Simulation summary

Compound & Space group & Case & Functional & Result \\
\hline
copper & Fm-3m, cubic & foreign Zn atom on the (111) crystal face, stepped (557) surface, unreconstructed, close-packed {100}-faceted steps, 12.4 Å terraces, atomic Zn adsorbed at hcp terrace sites 7.6 Å apart parallel to the step & GGA-PBEsol & z − z(unrelaxed terrace) 1.87 angstrom; minimum Zn-Cu distance 2.42 angstrom \\
molybdenum & Im-3m, cubic & foreign Pb atom on the (110) crystal face, substitutional Pb on a mid-terrace top-layer Mo site of unreconstructed vicinal (5 4 -1), 11.5 Å wide terraces, one Pb every 8.1 Å along the [1-11] step direction & GGA-PBEsol & z − z(unrelaxed terrace) 0.70 angstrom; minimum Pb-Mo distance 2.89 angstrom \\